Simulation summary

When the reaction Mo((CH3)3CN)2(N(CH3)2)2* → Mo((CH3)3CN)(N(CH3)2)2* + (CH3)3CN* on Mo(110) precovered with 3.4 C2H5 per nm² (slab cell with a surface area of 1.75 nm²) is calculated with optB88-vdW//rev-vdW-DF2 (remark: the same calculation in rev-vdW-DF2 missed its lab check on clean surfaces' barriers), the transition-state level on the energy profile, with the gas-phase reactant as zero is -1.91 eV and the transition-state destabilisation relative to the clean surface, both energies referenced to the gas (positive = less stable) is 2.33 eV.
We ran optB88-vdW//rev-vdW-DF2 on decomposition of adsorbed Al(CH<sub>3</sub>)<sub>2</sub>Cl to adsorbed Al(CH<sub>3</sub>)Cl and adsorbed CH<sub>3</sub> on the Ni(111) surface (remark: the same calculation in rev-vdW-DF2 missed its lab check; it probably has a faster way to split) and found that its transition-state level on the energy profile, with the gas-phase reactant as zero is -1.47 eV.
We ran optB88-vdW//rev-vdW-DF2 on the dissociation of adsorbed CH<sub>3</sub>OH to adsorbed CH<sub>3</sub> and OH on Sc/Si-terminated ScSi(010) (c < a < b setting) (remark: the same calculation in rev-vdW-DF2 missed its lab check) and found that its transition-state level on the energy profile, with the gas-phase reactant as zero is -0.22 eV.
We ran RPBE//rev-vdW-DF2 on the reaction cyclo[CH2CH2CH2CH2CH2]* → cyclo[CH2CH2CH2CH2CH]* + H* on Ru/Si-terminated CsCl-type RuSi(110) and found that its transition-state level on the energy profile, with the gas-phase reactant as zero is 1.59 eV.
We ran RPBE//rev-vdW-DF2 on the reaction SiCl3CH3* → CH3* + SiCl3* on Si-terminated MnP-type RhSi(011) (axes b < a < c) (remark: a structure isn't fully relaxed) and found that its transition-state level on the energy profile, with the gas-phase reactant as zero is 1.95 eV.
When the breakdown of surface-bound Al(C<sub>2</sub>H<sub>5</sub>)<sub>3</sub> to adsorbed Al(C<sub>2</sub>H<sub>5</sub>)<sub>2</sub> and C<sub>2</sub>H<sub>5</sub> fragments on Al-terminated θ-CuAl<sub>2</sub>(001) already covered by 2.2 × 10¹⁴ acac ligands/cm² (1.83 nm² cell, acac: acetylacetonate) is calculated with optB88-vdW//rev-vdW-DF2 (remark: the same calculation in rev-vdW-DF2 missed its lab check on clean surfaces' barriers; the layer has a lower arrangement that the search missed; the surface itself rearranges; the layer rearranges into a higher form than its reference, and a lower one may exist; only an estimate, as no saddle converged), the transition-state level on the energy profile, with the gas-phase reactant as zero is -0.62 eV.
When the reaction N2H4* → NH2NH* + H* on Ru(0001) precovered with 1.3 (Cp) per nm² (1.59 nm² cell) is calculated with optB88-vdW//rev-vdW-DF2 (remark: the same calculation in rev-vdW-DF2 missed its lab check on clean surfaces' barriers; any barrier to entering the layer is left out), the transition-state level on the energy profile, with the gas-phase reactant as zero is -0.45 eV.
We ran optB88-vdW//rev-vdW-DF2 on the dissociation of adsorbed CH<sub>3</sub>CH<sub>2</sub>OH into adsorbed CH<sub>3</sub>CHOH and H on Cl-precovered Rh(111) (6.0 Cl atoms per nm²) (slab cell with a surface area of 1.01 nm²) (remark: the same calculation in rev-vdW-DF2 missed its lab check on clean surfaces' barriers; any barrier to entering the layer is left out) and found that its transition-state level on the energy profile, with the gas-phase reactant as zero is -0.07 eV.
We ran rev-vdW-DF2 on the cleavage of one Al–I bond in adsorbed Al(CH<sub>3</sub>CH(CH<sub>2</sub>)CH<sub>3</sub>)I2 to give adsorbed Al(CH<sub>3</sub>CH(CH<sub>2</sub>)CH<sub>3</sub>)I and I on Al-terminated Al<sub>3</sub>Ti(110) (remark: this method missed its lab check) and found that its transition-state level on the energy profile, with the gas-phase reactant as zero is -2.10 eV.
We ran RPBE//rev-vdW-DF2 on the reaction SiF3CH3* → SiF2CH3* + F* on Si-terminated tetragonal MoSi2(112) and found that its transition-state level on the energy profile, with the gas-phase reactant as zero is 1.42 eV.
We ran rev-vdW-DF2 on the reaction Ir(MeCp)(cod)* → Ir(cyclo[CCH2CH2CHCHCH2CH2CH])(MeCp)* + H* on Ir(111) precovered with 5.6 NH per nm² (1.61 nm² cell, cod: 1,5-cyclooctadiene) (remark: this method missed its lab check on clean surfaces' barriers; the layer has a lower arrangement that the search missed; the search may have missed a lower arrangement of the layer; any barrier to entering the layer is left out) and found that its transition-state level on the energy profile, with the gas-phase reactant as zero is 0.07 eV.
When the elementary step SiF<sub>3</sub>N(CH<sub>3</sub>)<sub>2</sub>* → N(CH<sub>3</sub>)<sub>2</sub>* + SiF<sub>3</sub>* on CoSi(100) with mixed Co/Si termination is calculated with RPBE//rev-vdW-DF2 (remark: the saddle is mainly another motion than the bond's breaking), the transition-state level on the energy profile, with the gas-phase reactant as zero is 0.91 eV.
We ran rev-vdW-DF2 on the reaction HCl* → Cl* + H* on Si-terminated C54-TiSi2(111) precovered with 10.3 Cl per nm² (slab cell with a surface area of 1.36 nm²) (remark: this method missed its lab check on clean surfaces' barriers; the layer has a lower arrangement that the search missed; the surface itself rearranges; counts from the reactant's rearranged layer; may include a further rebuilding of the surface; the saddle is mainly another motion than the bond's breaking) and found that its transition-state level on the energy profile, with the gas-phase reactant as zero is 0.50 eV and its transition-state destabilisation relative to the clean surface, both energies referenced to the gas (positive = less stable) is 0.64 eV.
We ran rev-vdW-DF2 on the reaction AlH2I* → AlHI* + H* on Al/Ir-terminated IrAl(110) (remark: this method missed its lab check) and found that its transition-state level on the energy profile, with the gas-phase reactant as zero is -3.59 eV.
When the reaction SiH3CH3* → CH3* + SiH3* on Cu(111) is calculated with RPBE//rev-vdW-DF2 (remark: a lower path, on which other bonds change too, may exist), the transition-state level on the energy profile, with the gas-phase reactant as zero is 2.19 eV.
When the reaction Ni(acac)2* → Ni(acac)* + acac* on Al/Ni-terminated NiAl(110) precovered with 12.2 Al per nm² (1.64 nm² cell, acac: acetylacetonate) is calculated with rev-vdW-DF2 (remark: this method missed its lab check on clean surfaces' barriers; the barrier may be far too high, as the path may not begin at the reactant's lowest pose; the saddle has no imaginary mode on a rigid slab; the saddle is mainly another motion than the bond's breaking), the transition-state level on the energy profile, with the gas-phase reactant as zero is -2.80 eV.
When the surface step SiI<sub>3</sub>OC(CH<sub>3</sub>)(CHC(CH<sub>3</sub>)(O))* → SiI<sub>2</sub>OC(CH<sub>3</sub>)(CHC(CH<sub>3</sub>)(O))* + I* on the Si-terminated CoSi<sub>2</sub>(111) surface is calculated with RPBE//rev-vdW-DF2, the transition-state level on the energy profile, with the gas-phase reactant as zero is 1.23 eV.
When the reaction Co(EtCp)2* → Co(EtCp)* + (EtCp)* on Al/Co-terminated CoAl(110) is calculated with RPBE//rev-vdW-DF2 (remark: DFT didn't follow the whole path), the transition-state level on the energy profile, with the gas-phase reactant as zero is 1.17 eV.
When the reaction SiH3N(CH3)2* → SiH2N(CH3)2* + H* on Si-terminated ZrSi2(021) (axes c < a < b) is calculated with RPBE//rev-vdW-DF2 (remark: DFT didn't follow the whole path), the transition-state level on the energy profile, with the gas-phase reactant as zero is 0.35 eV.